Calculated properties

DFT-LDA run on Sb2Te3 [R-3m], sheet, 3 layers finished: ionization potential = 4.85 eV
DFT-LDA run on CoAl2(11-20) surface [P-3m1], 6.9 Å thin film finished: density of states within about 0.2 eV of the Fermi level = 0.907 states/eV per atom, spin polarisation near the Fermi level = -34.99 %, largest spin moment on one atom = 0.922 μB
SevenNet-l3i5 (machine-learned potential) run on Ge3Si2C3(11-20) surface [P3m1], 8.2 Å thin film finished: surface energy = 0.63 J/m²
SCAN run on Al3GaSb4 [P-43m] (remark: doubtful: it includes the strain energy of another functional's geometry) finished: energy of mixing from GaSb and AlSb in the F-43m structure = 2.748 meV/atom